Calculated properties

r2SCAN+rVV10 gives a substrate-free HfO2 film 5 cation layers thick, cut parallel to the (111) plane of the cubic Fm-3m crystal (in-plane lattice relaxed, with areas as cut, bare, held to its symmetry) (remark: the same calculation in HSE06 missed its lab check; keeps its phase only while its symmetry is held; the k-mesh can miss a band edge) an ionization energy from the bulk VBM averaged over both surfaces of 7.27 eV.
r2SCAN+rVV10 predicts that a freestanding (011)-oriented ZrO2 thin film 8 cation layers thick, cut from the ferroelectric orthorhombic Pca2_1 phase (polar axis along c, 3 HF adsorbed on each surface per 38 Å² cell) (remark: the same calculation in HSE06 missed its lab check; sensitive to the arrangement of H; the k-mesh can miss a band edge) has an ionisation energy I from bulk Ev at the surface with positive bound charge of 6.96 eV and a bulk-referenced IP on the negative side of the polarization of 8.33 eV.
r2SCAN+rVV10 predicts that a freestanding (011)-oriented Hf0.5Zr0.5O2 thin film 8 cation layers thick, cut from the ferroelectric orthorhombic Pca2_1 phase (polar c axis, layer-by-layer Hf/Zr ordering, 1 adsorbed H2O per face per 37 Å² surface unit cell) (remark: not checked against measurements; it may have no barrier to the lower form; sensitive to the arrangement of H; only metastable; the k-mesh can miss a band edge) has a surface ionization energy at the positive end of the polarization of 5.30 eV, an ionisation energy I of the surface with negative bound charge of 7.30 eV, an E_vac − E_CBM at the positive polar face of 2.04 eV, an electron affinity E_vac − EC on the side with negative bound polarization charge of 4.05 eV and a computed band gap Eg (counting any surface states) of 3.26 eV.